First-principles data

trigonal Pt3Zr2Se10 in P-3m1, substitutional Sb on the Se site (SbSe) (site 4 of 5), 1 in 30 / GFN1-xTB (tight binding) (remark: doubtful: it relaxed to a cell whose proportions differ from the given one's by over 8%) / near-Fermi-level density of states (DOS, window half-width ≈ 0.4 eV) 0.773 states/eV per atom
hexagonal BiSnTi4N2 in P-6m2 / DFT (LDA) / near-Fermi-level density of states (DOS, window half-width ≈ 0.4 eV) 0.595 states/eV per atom